Computed values

With PBEsol, we obtain for RhCs4O4 (I4/m) (remark: not the ground state) a lowest optical phonon frequency at Γ (imaginary shown as negative) of 48.37 cm-1.
With PET-MAD-S 1.6 (machine-learned potential), we obtain for Rb4SeTe (R-3m) a lowest optical phonon frequency at Γ (imaginary shown as negative) of 35.22 cm-1.
Calculations on Bi2ZrHf3As2 (P3m1) with PET-OMat-S (machine-learned potential) yield a lowest optical phonon frequency at Γ (imaginary shown as negative) of 61.82 cm-1.
Calculations on InIrNb (P-62m) with PET-OMat-S (machine-learned potential) yield a lowest optical phonon frequency at Γ (imaginary shown as negative) of 67.34 cm-1.